| compound | case | theory | remark | initial-state Bader charge of Ti (no core hole) [e] | net Bader charge of the core-ionized titanium atom, core-hole charge included [e] | peak-to-peak variation of the initial-state titanium 2p3/2 shift among like atoms [eV] |
|---|---|---|---|---|---|---|
| bare, unpassivated (001) surface of the C54 polymorph of TiSi2 | surface Ti atom (bonded to 8 Si, and to Cl and Si of the adsorbate; 0.1 Å above the adsorbate-free surface's top heavy atom; one of 2 alike) beside reacted Si2Cl6 (split into Cl2Si2 (on Si and Ti), 3 × Cl (on Ti) and Cl (on Si and Ti)), coverage 0.64 per nm² | r²SCAN on r²SCAN+rVV10 geometries | the thin slab distorts; the surface is metastable, as it has a lower form; other products may be lower | 1.39 | 0.99 | 0.08 |